AM05 gives Ti6SnBi2 (space group P-62m) (on the lattice of Zr6SnBi2) an electronic density of states near the Fermi level (within about 0.2 eV) of 1.208 states/eV per atom.
HSE06 predicts that CrIr2Ge (space group Fm-3m, No. 225) has an electronic density of states near the Fermi level (within about 0.2 eV) of 0.293 states/eV per atom, a spin polarization near the Fermi level of 92.05 % and a maximum local spin moment of 3.236 μ_B.
PBEsol gives BiRuF6 (space group R-3) an electronic density of states near the Fermi level (within about 0.2 eV) of 0.894 states/eV per atom, a spin polarization near the Fermi level of -99.85 % and a maximum local spin moment of 0.821 μ_B.
OFR2 gives YbNiIn2 (space group Cmcm, No. 63) (-3% [010] uniaxial strain) an electronic density of states near the Fermi level (within about 0.2 eV) of 0.404 states/eV per atom.
OFR2 gives Si5C2Sn3 (space group Cm, No. 8) an electronic density of states near the Fermi level (within about 0.2 eV) of 0.195 states/eV per atom.
AM05 gives Fe2Te3 (space group R-3) an electronic density of states near the Fermi level (within about 0.2 eV) of 0.974 states/eV per atom, a spin polarization near the Fermi level of -16.43 % and a maximum local spin moment of 2.191 μ_B.
r²SCAN predicts that Ga4PBi3 (space group R3m, No. 160) (at the lattice parameters of Ga4AsBi3) has an electronic density of states near the Fermi level (within about 0.2 eV) of 0.093 states/eV per atom.
HSEsol gives Ru6BSi2 (space group P-62m, No. 189) an electronic density of states near the Fermi level (within about 0.2 eV) of 0.481 states/eV per atom.
PBEsol predicts that VPt2SSe5 (space group P3m1) has an electronic density of states near the Fermi level (within about 0.2 eV) of 0.391 states/eV per atom, a spin polarization near the Fermi level of 65.59 % and a maximum local spin moment of 1.850 μ_B.
r²SCAN gives CdSn4Te5 (space group I4/mmm, No. 139) an electronic density of states near the Fermi level (within about 0.2 eV) of 0.099 states/eV per atom.
PBEsol predicts that YCd4 (space group P2_1/m, No. 11) (at the lattice parameters of YGa4) (remark: doubtful: a control may not isolate what it is meant to, or may not be quite as described) has an electronic density of states near the Fermi level (within about 0.2 eV) of 0.617 states/eV per atom.
MS2 gives TiAl3-type Pd3In ((001) biaxial strain, ε∥ = -3%, ε⊥ = 0) an electronic density of states near the Fermi level (within about 0.2 eV) of 0.482 states/eV per atom and an average Fermi velocity of 5.588 10⁵ m/s.